reduced-density amorphous InGaZnO₄ (ρ = 5.53 g cm⁻³), Ga atom (bonded to 4 O; 3.82 Å from the defect) at an O vacancy (charge +2; the missing O was bonded to 1 Ga and 2 Zn; nearest metals Zn at 2.3 Å, Ga at 2.3 Å, Ga at 3.0 Å, Zn at 3.2 Å and Ga at 3.8 Å); HSE06 on r2SCAN geometries (remark: such values missed their lab check; a learned potential made the glass; includes a lasting rearrangement of the glass); C_Q(⁷¹Ga): -21.4 MHz
Ga₂O₃ (amorphous), Ga atom (bonded to 4 O at 1.87 to 1.91 Å), defect-free, melt-quenched sample 3; r²SCAN (remark: such values missed their lab check; a learned potential made the glass); C_Q(⁷¹Ga): 12.7 MHz; asymmetry ηQ of the quadrupole coupling tensor: 0.36
gallium zinc oxide (amorphous, 5 Ga per 1 Zn), Ga atom (bonded to 4 O; 3.59 Å from the defect) at an O vacancy holding one H (charge +1; as H on metal; the missing O was bonded to 3 Ga; nearest metals Ga at 2.0 Å, Ga at 2.4 Å, Ga at 2.5 Å, Ga at 3.1 Å and Zn at 3.5 Å); HSE06 on r2SCAN geometries (remark: such values missed their lab check; a learned potential made the glass); C_Q(⁷¹Ga): -17.8 MHz
amorphous oxide with a metal composition of In:Ga:Zn = 4:1:1, Ga atom (bonded to 4 O; 3.05 Å from the defect) at an O vacancy (charge +2; the missing O was bonded to 1 In, 1 Ga and 2 Zn; nearest metals In at 2.3 Å, Zn at 2.4 Å, Zn at 2.5 Å, Ga at 3.1 Å and Zn at 3.2 Å); HSE06 on r2SCAN geometries (remark: such values missed their lab check; a learned potential made the glass; includes a lasting rearrangement of the glass); C_Q(⁷¹Ga): 12.0 MHz
amorphous oxide with a metal composition of In:Ga:Zn = 3:1:2, Ga atom (bonded to 4 O; 3.06 Å from the defect) at interstitial H (charge +1; as a hydroxyl; nearest metals Zn at 2.2 Å, Ga at 2.5 Å, Ga at 2.8 Å, Zn at 2.8 Å and In at 3.0 Å); HSE06 on r2SCAN geometries (remark: such values missed their lab check; a learned potential made the glass; the sign means little, as η is near 1); C_Q(⁷¹Ga): -11.2 MHz
amorphous oxide with a metal composition of In:Ga:Zn = 2:1:1, Ga atom (bonded to 5 O at 1.86 to 2.11 Å), defect-free, melt-quenched sample 2; LAK on r2SCAN geometries (remark: such values missed their lab check; a learned potential made the glass); C_Q(⁷¹Ga): -15.6 MHz
amorphous In-Ga-Zn oxide (In:Ga:Zn = 1:3:2), Ga atom (bonded to 5 O at 1.82 to 2.21 Å), defect-free, quenched sample 4; r²SCAN (remark: such values missed their lab check; a learned potential made the glass); C_Q(⁷¹Ga): 25.9 MHz; asymmetry ηQ of the quadrupole coupling tensor: 0.43
amorphous oxide with a metal composition of In:Ga:Zn = 2:1:3, Ga atom (bonded to 4 O; 3.89 Å from the defect) at an O vacancy (charge +2; the missing O was bonded to 2 In, 1 Ga and 1 Zn; nearest metals In at 2.2 Å, Ga at 2.3 Å, In at 2.3 Å, Zn at 2.9 Å and Zn at 3.4 Å); HSE06 on r2SCAN geometries (remark: such values missed their lab check; a learned potential made the glass; includes a lasting rearrangement of the glass); C_Q(⁷¹Ga): 22.3 MHz